DFT results

[r2SCAN+rVV10] tantalum selenide (Ta5Se2) (I4/mmm, no. 139): monolayer strain on release from the crystal = 0.0 %, interlayer d-spacing of the bulk = 11.69 angstrom, shortest distance between atoms in adjacent layers = 3.67 angstrom